GGA-PBEsol run on Cu4TiTe2S2 [Fmm2] finished: ΔHf = -0.4 eV atom⁻¹
HSE run on Sn2Sb2Te2Se3 [Cm] (remark: doubtful: the cell and its end members may not have kept one structure) finished: alloy formation enthalpy from the Cm parent compounds Sn2Sb2Se5 and Sn2Sb2Te5 = 25.32 meV per atom
HSE run on YMn2Si2 [I4/mmm], on the lattice of ScMn2Si2 (remark: doubtful) finished: lowest optical-branch frequency at the BZ center (negative for an imaginary mode) = 177.9 cm-1
WC run on In2GaBSb4 [Pmm2] finished: electronic density of states near the Fermi level (within about 0.2 eV) = 0.053 states/eV per atom
GGA-PBEsol run on filled β-cristobalite-type CsTaN2 (remark: doubtful) finished: hole effective mass mh* harmonically averaged over directions = 0.483 m_e
GGA-PBEsol run on Zr4Mo [I4/m] finished: electrical resistivity at 300 K = 56 uOhm cm
PET-MAD-S 1.6 (machine-learned potential) run on ordered Zn0.5Hg0.5Se [Cm] finished: cell volume per atom = 26 Å³/atom
MS-PBEl run on AlZr3 [P-6m2], on the lattice of MgZr3 finished: electronic density of states near the Fermi level (within about 0.2 eV) = 1.198 states/eV per atom, average band velocity magnitude at EF = 2.551 10⁵ m/s
revM11 run on cristobalite-type PNO [I212121] finished: theoretical min. direct gap = 12.77 eV
r²SCAN run on AgInSn [I4mm] finished: ΔHf = 0.1 eV atom⁻¹
PET-OMAD-S (machine-learned potential) run on Ga2S2Te [I41md] finished: cell volume per atom = 25 Å³/atom
HSE run on Mg2Cd3S5 [Imm2] finished: theoretical min. direct gap = 2.779 eV
r2SCAN+D3(BJ)-ATM run on Zr2TiS3H3Br3 [Cm] finished: theoretical min. direct gap = 1.817 eV
SevenNet-0 (machine-learned potential) run on K2PdS2 [Cmc21] (remark: without LO-TO splitting) finished: highest optical phonon frequency at Γ = 294 cm-1
GGA-PBEsol run on HfNbCSn [P-6m2], on the lattice of VNbCSn finished: electronic density of states near the Fermi level (within about 0.2 eV) = 0.513 states/eV per atom
PET-MAD-S 1.6 (machine-learned potential) run on Cd7S4TeSe2 [Cm] finished: Voigt–Reuss–Hill shear modulus = 15.02 GPa, aggregate Young's modulus Y (VRH) = 41.14 GPa, highest zone-center phonon frequency of the computed cell = 284.4 cm-1, alloy formation enthalpy from the Imm2 parent compounds Cd7S4Se3 and Cd7S4Te3 = 1.496 meV per atom, Poisson's ratio (Voigt–Reuss–Hill average) = 0.370, polycrystalline longitudinal sound velocity = 3.748 km/s
PET-MAD-S 1.6 (machine-learned potential) run on ZnTiN2 [I-42d] finished: K0 = 166 GPa
PET-OMat-S (machine-learned potential) run on SrWF6 [P312] finished: lowest optical-branch frequency at the BZ center (negative for an imaginary mode) = 57.84 cm-1
GGA-PBEsol run on Mg5HgO6 [P-3m1] finished: ΔHf = -2.3 eV atom⁻¹
HSE run on Al4PN2Sb [P-4m2] finished: ΔHf = -0.6 eV atom⁻¹
GGA-PBEsol run on TiSnSe4 [P2221] finished: hole effective mass mh* harmonically averaged over directions = 1.101 m_e, Voigt–Reuss–Hill shear modulus = 8.41 GPa, aggregate Young's modulus Y (VRH) = 21.34 GPa, Poisson's ratio (Voigt–Reuss–Hill average) = 0.268, polycrystalline longitudinal sound velocity = 2.368 km/s
HSE run on BaAuO2 [P63/mmc], +2.25% shear strain between [0001] and [11-20] finished: electronic density of states near the Fermi level (within about 0.2 eV) = 1.414 states/eV per atom, strain energy = 0.296 meV per atom, shear stress τ = 0.179 GPa
MS-PBEl run on ordered NbAs0.25P0.75 [Pmm2], -4.5% biaxial strain in the (001) plane finished: electronic density of states near the Fermi level (within about 0.2 eV) = 0.188 states/eV per atom, strain energy = 77.56 meV per atom, avg. in-plane stress (+ = tension) = -16.92 GPa
r²SCAN run on RbScHgBr6 [P312] finished: lowest optical-branch frequency at the BZ center (negative for an imaginary mode) = 26.16 cm-1, relative permittivity εr (electronic contribution, averaged over directions) = 3.340, long-wavelength refractive index n∞ averaged over polarisation directions = 1.827, ne − no = -0.232